Simulation summary

HgZnS2 (space group P-4m2) by Stillinger-Weber (force field) → volume 22.3 Å³ per atom